DFT results

With r2SCAN+rVV10, we obtain for NdGa (space group Cmcm) (remark: 4f moments left out; the magnetic order is undecided) a magnetic moment of 0.14 μ_B/atom.